DFT results

Formula, Symmetry, Method, Plasma frequency [eV], Rms Fermi velocity [×10⁵ m/s], Resistivity times mean free path [×10⁻¹⁶ Ω m²], Lowest plasma frequency [eV], Highest plasma frequency [eV], Resistivity times mean free path along best axis [×10⁻¹⁶ Ω m²]
MgPt3Sn5 intermetallic, C2/c, r2SCAN, 4.64, 7.44, 19.0, 4.28, 4.85, 18.0
Ta2NbRu intermetallic, P4/mmm, r2SCAN, 5.77, 6.98, 10.8, 5.73, 5.78, 10.6